Simulation summary

single Rh adatom at an A-type step on Rh(111) with Si in every other edge site; DFT-PBEsol (remark: the adatom is metastable, as it's lower once it enters or rearranges the surface; the added element's arrangement is assumed); energy change on moving from the terrace to the foot of the step: -1.461 eV
As dangling bond with one As, one Ga and one In back-bond near the Al₂O₃/As-terminated In₀.₅Ga₀.₅As(001) interface, 1.3 Å into the In0.5Ga0.5As from interface 1, the upper As-terminated (001) face of In0.5Ga0.5As against Al2O3, total charge 0, reaction: As-H + H2O → As-OH + H2; DFT-r2SCAN (remark: one path at one site in one model; an end point may not be fully relaxed; more than one step, with one saddle converged; the path dips below its end; not checked against measurements); barrier height for the reverse reaction: 1.15 eV
CoSi2 [Fm-3m], Rh on Co's site; DFT-PBEsol (remark: not checked against measurements); ΔE_f relative to the most stable Rh site (Co-rich limit set by E_f = 0 for a native defect): 0.00 eV; ΔE_f relative to the most stable Rh site (Si-rich limit set by E_f = 0 for a native defect): 0.00 eV; relative formation energy of Rh (most stable site = 0) at chemical potentials midway between the two limits: 0.00 eV
SiI₂OCH₃(a) → SiIOCH₃(a) + I(a) on the Si-terminated (10-12) face of NbSi₂; harmonic transition-state theory on RPBE//rev-vdW-DF2 (remark: the surface itself rearranges); lg(k_rev/s⁻¹) at 300 °C, site-normalised, unit coverages: 9.1
binding of the CHN₄⁻ anion to [Ni(H₂O)₆]²⁺ yielding [Ni(CHN₄)(H₂O)₅]⁺ + H₂O in water, ligand, in any protonation state: tetrazolate; ωB97M-V/SMD//B3LYP-D4 with no outer waters (remark: this method missed its lab check; the method's mean absolute error on like measurements is 8.1 log units); log K for binding at 25 °C: 7.1; standard reaction free energy ΔG° at 25 °C: -40.4 kJ/mol
non-crystalline InGaZnO₄, O atom (of a hydroxyl; neighbours In at 2.13 Å (which has 5 O), In at 2.19 Å (6 O); H at 0.979 Å; 0.98 Å from the defect) at interstitial H (charge +1; as a hydroxyl; nearest metals Zn at 2.3 Å, In at 2.5 Å, In at 2.6 Å, Ga at 2.8 Å and Zn at 3.0 Å), 1 eV broadening, energy scale calibrated to ZnO's measured peak; LAK with a full core hole on r2SCAN geometries (remark: not checked against measurements; a learned potential made the glass); σ_peak (O K-edge absorption, 1st of 2 peaks): 1.41 Mb; oxygen K-edge photoabsorption cross section at peak 2 of 2: 0.80 Mb
an extra La atom in amorphous Si3N4, mean over cells' lowest sites; HSE06 on r2SCAN geometries (remark: not checked against measurements; a learned potential made the glass; the guest binds to a flaw of the glass in some cells; charge or spin leaves the guest in some cells); (1+/0) charge transition level above the VBM: 3.25 eV
HCOOH adsorbed on fluorinated wurtzite ZnO(10-10), with 11.9 F per nm², coverage 0.75 per nm², intact; r2SCAN+rVV10 (remark: the surface is metastable, as it has a lower form; at best metastable, as a reacted form is lower in r2SCAN+rVV10); Bader charge on the adsorbate (net, positive for electron loss): 0.05 e; vacuum level shift upon adsorption: -0.47 eV
gaseous ZrCl4(C2H4)⁻, doublet, anion of: tetrachloro(ethylene)zirconium; ωB97X-D3(BJ); Hirshfeld spin population on the ethylene ligand: 0.57
LuCuSn [P6₃/mmc, No. 194], r2SCAN structure; DFT-HSE06; mean Fermi velocity v_F: 7.55 ×10⁵ m/s
gas-phase reaction Co(MeCp)(chd) + NH3 → Co(NH2)(chd) + MeCpH, chd: 1,3-cyclohexadiene; ωB97M-V//PBE0-D3(BJ) (remark: not checked against measurements; unsure, as CCSD(T) disagrees; a ground state's spin is unsure); enthalpy change of the reaction at 298 K: 168.1 kJ/mol; reaction Gibbs free energy at 298 K and 1 bar: 146 kJ/mol; reaction Gibbs free energy at 500 K and 1 bar: 130 kJ/mol; reaction Gibbs free energy at 700 K and 1 bar: 113 kJ/mol
anatase TiO₂ co-doped with 1 Sr and 2 Ta on Ti sites per 16 formula units, lowest arrangement found, stress-free, space group C2, the ideal anatase cell's axes a ≤ b; DFT-PBEsol (remark: the same calculation in r2SCAN+rVV10 missed its lab check); polar soft-mode frequency ω_SM along a: 225 1/cm; soft-mode frequency along the b axis: 225 1/cm; soft-mode frequency along the c axis: 224 1/cm; soft-mode fraction of the ionic dielectric tensor component ε_ion,aa: 0.20; soft-mode dielectric strength normalised to the sum over all polar phonons (E ∥ b): 0.20; soft-mode fraction of the ionic dielectric constant along c: 0.14
splitting of a free H₂CS molecule into neutral HCS and H fragments; B2GP-PLYP-D3(BJ)//ωB97X-D3(BJ) (remark: not checked against measurements); 0 K bond dissociation energy: 3.81 eV
CrP₂ [C2/m, No. 12], r2SCAN structure, axes b < c < a; PBEsol + Boltzmann transport with a constant mean free path (remark: the same calculation in r2SCAN missed its lab check; a component's sign depends on the scattering that is assumed; so anisotropic that a polycrystal's value can lie far from the mean); ordinary R_H at 295 K (low-field limit, directional average, negative if electron-like): -0.022 ×10⁻¹⁰ m³/C
the reaction Al(N(CH3)2)3Cl* → Al(N(CH3)2)2Cl* + N(CH3)2* on Al/Ir-terminated IrAl(110); harmonic transition-state theory on optB88-vdW//rev-vdW-DF2 (remark: the same calculation in rev-vdW-DF2 missed its lab check on barriers; DFT didn't follow the whole path); log10 k_f(200 °C) in s⁻¹: 7.2; log10 k_f(300 °C) in s⁻¹: 8.2; log10 k_f(400 °C) in s⁻¹: 8.9; lg(k_rev/s⁻¹) at 300 °C, site-normalised, unit coverages: 2.9
antipolar orthorhombic (Pbca) HfO2 with Al on 6.25% of the cation sites and compensating vacancies on 1.56% of the O sites, with the dopants filling adjacent cation planes in turn, normal to the polar phase's b axis, stress-free, Hf30Al2O63 cell; HSE06 on r2SCAN+rVV10 geometries (remark: not checked against measurements); highest occupied energy level vs. that of the polar Pca2_1 polymorph, aligned on the anions: -0.04 eV; CBM position referenced to the CBM of the polar Pca21 phase, using anion alignment: -0.13 eV
polar orthorhombic (Pca21) Hf0.5Zr0.5O2 with Ga on 6.25% of the cation sites and Ta on 6.25% of the cation sites, stress-free, one quasi-random Hf14Zr14Ga2Ta2O64 cell, uniform polarization reversal with oxygen crossing the cation planes, through Pbcm; DFT-r2SCAN (remark: not checked against measurements); polarisation switching barrier: 155.0 meV per formula unit; energy of the switched state referenced to the as-built state, dopants staying on the same sites: 3.1 meV per formula unit; c-axis spontaneous polarization, half the polarization change on switching: 74.7 μC cm⁻²
rutile PtO₂ [P4₂/mnm, No. 136], r2SCAN structure; r2SCAN+SOC + Boltzmann transport with a constant mean free path (remark: the same calculation in r2SCAN missed its lab check; it has a gap, or nearly one, in some functional, so may be no metal; the lattice has imaginary phonons at 295 K in one or more functionals); Hall carrier density at 295 K from the absolute value of the average Hall coefficient: 0.350 ×10²² cm⁻³; Hall-effect mobility at 295 K per nm of carrier mean free path: 3.42 cm²/Vs
monoclinic HfO2 [P21/c], Os on Hf's site, net spin 1 μB at charge -3 and 0 μB at charge -4, in a metastable form at charge -3; DFT-r2SCAN (remark: one charge is never the lowest (negative U); the host also self-traps holes; such values missed their lab check); PL band width W(0 K) for hole capture by the -4 state: 0.49 eV
short-circuited Pt(001)/PbTiO₃(001)/Pt(001) capacitor with a tetragonal P4mm film, 17 cation planes thick, ending in TiO2, fcc Pt strained to fit the film, abrupt single-domain model, with Nb in place of all the outermost cations at its top interface, at the top electrode; TASK on r2SCAN+rVV10 geometries (remark: the same calculation in r2SCAN+rVV10 missed its lab check; includes any change in the interface's bonding); electron barrier with polarization pointing away from the electrode minus that with it pointing toward the electrode: -0.42 eV
amorphous In-Ga-Zn oxide (In:Ga:Zn = 1:3:2), Zn atom (bonded to 5 O; 2.73 Å from the defect) at an O vacancy holding one H (charge -1; as H on metal; the missing O was bonded to 1 In and 3 Ga; nearest metals Ga at 1.8 Å, Ga at 2.2 Å, In at 2.2 Å, Ga at 2.4 Å and Ga at 3.0 Å); DFT-r2SCAN (remark: not checked against measurements; a learned potential made the glass; metals trap two of the electrons, and in HSE06 such forms are almost never as stable as charge +1; includes a lasting rearrangement of the glass; without the cell's charged background, about 0.2 eV higher per unit of positive charge; with the core hole its sign may differ); initial-state contribution to the Zn 1s binding energy shift from the average over Zn atoms in the defect-free film: 0.08 eV; initial-state contribution to the Zn 1s binding energy shift, referenced to the same atom with no defect present: -0.07 eV
Cu [Fm-3m, No. 225], S at a vacancy trap site, vacancies in equilibrium, under 1 bar of S2, if no compound forms; DFT-r2SCAN (remark: not checked against measurements); log₁₀ solubility of S (S/host atomic ratio) at 100 °C: -4.9; log₁₀ solubility of S (S/host atomic ratio) at 400 °C: -4.4; log₁₀ solubility of S (S/host atomic ratio) at 800 °C: -4.0
clean Ru(0001), reaction [C2H2N3]H* + Ru(EtCp)2 → [C2H2N3]Ru(EtCp)* + EtCpH (Ru(EtCp)2 = bis(ethylcyclopentadienyl)ruthenium) at a full inhibitor layer of 1,2,4-triazole (bound by triazole → C2H3N3*; 3.8 per nm²), 1.57 nm² cell; r2SCAN+rVV10 (remark: not checked against measurements); transition-state energy relative to the separated reactants: 1.88 eV; ΔE‡ (from the adsorbed state): 2.77 eV; final-state energy with products adsorbed, relative to reactants at infinite separation: 1.71 eV; overall reaction energy, separated reactants to separated products: 3.10 eV
HNEt2 adsorbed on hydroxylated monoclinic ZrO2(-111), with 4.5 bridging OH per nm², coverage 0.75 per nm², intact; rev-vdW-DF2//r2SCAN+rVV10 (remark: not checked against measurements); E_slab+ads − E_slab − E_ads,free: -1.17 eV